DFT results

SrMgPdGe2 (No. 119) was studied in DFT (r2SCAN), where its lattice constant a equals 4.315 Å, its lattice parameter c equals 11.17 Å, its mass density equals 5.806 g/cc, its nearest-neighbor distance averaged over all atoms equals 2.723 Å and its minimum atomic pair distance r_min equals 2.509 Å.